Simulation summary

formula	space group	case	method	remark	result
cubic CuPdNiGa	F$\bar{4}$3m, #216	-	PBE	-	near-Fermi-level density of states (DOS, window half-width ≈ 0.2 eV) 0.545 states/eV per atom; mean Fermi speed 5.518 10⁵ m/s
Ni3Cu	I4/mmm	-	PBE	-	near-Fermi-level density of states (DOS, window half-width ≈ 0.2 eV) 1.252 states/eV per atom; mean Fermi speed 2.122 10⁵ m/s; spin polarization around the Fermi energy -68.03 %; maximum atom-resolved spin moment 0.559 Bohr magnetons; total energy with respect to the R$\bar{3}$m structure 14.02 meV per atom
PdTe2	P-3m1	-	PBEsol+SOC	-	near-Fermi-level density of states (DOS, window half-width ≈ 0.2 eV) 0.508 states/eV per atom; mean Fermi speed 5.937 10⁵ m/s
monoclinic Pd$_{2}$Ni$_{2}$GeSi$_{3}$	Pm, #6	(001)-plane biaxial strain: -0.5%	PBEsol	-	near-Fermi-level density of states (DOS, window half-width ≈ 0.2 eV) 0.333 states/eV per atom; energy relative to the unstrained structure 0.584 meV per atom; mean in-plane stress (negative in compression) -1.251 GPa
NaYBi	I4/mmm	-1.5% biaxial strain in the (001) plane	revPBE	-	near-Fermi-level density of states (DOS, window half-width ≈ 0.2 eV) 0.449 states/eV per atom; energy relative to the unstrained structure 4.371 meV per atom; mean in-plane stress (negative in compression) -1.578 GPa
BaSrRu2O6	Fm-3m	-1.5% biaxial strain in the (111) plane, other dimensions held	LDA	-	near-Fermi-level density of states (DOS, window half-width ≈ 0.2 eV) 0.788 states/eV per atom; spin polarization around the Fermi energy 6.02 %; maximum atom-resolved spin moment 0.623 Bohr magnetons
hexagonal MoReS$_{4}$	P$\bar{6}$m2, #187	-	rev-vdW-DF2	-	near-Fermi-level density of states (DOS, window half-width ≈ 0.2 eV) 0.611 states/eV per atom
half-Heusler MgAuSn	F-43m	-	PBEsol+SOC	-	near-Fermi-level density of states (DOS, window half-width ≈ 0.2 eV) 0.339 states/eV per atom; mean Fermi speed 9.625 10⁵ m/s
orthorhombic CdGa$_{2}$As$_{2}$	Cmmm, #65	-	r2SCAN	doubtful	near-Fermi-level density of states (DOS, window half-width ≈ 0.2 eV) 0.381 states/eV per atom
CrCTe	Pmn21	+2% biaxial strain in the (010) plane	r2SCAN	-	near-Fermi-level density of states (DOS, window half-width ≈ 0.2 eV) 0.292 states/eV per atom; spin polarization around the Fermi energy 67.70 %; maximum atom-resolved spin moment 2.736 Bohr magnetons
tetragonal NiCu$_{2}$Zn	P4/mmm, #123	(001)-plane biaxial strain: -1%	r2SCAN	-	near-Fermi-level density of states (DOS, window half-width ≈ 0.2 eV) 0.269 states/eV per atom; mean Fermi speed 6.430 10⁵ m/s; energy relative to the unstrained structure 1.545 meV per atom; mean in-plane stress (negative in compression) -2.139 GPa
AgO	P42/mmc	-	WC	-	near-Fermi-level density of states (DOS, window half-width ≈ 0.2 eV) 0.448 states/eV per atom; mean Fermi speed 3.555 10⁵ m/s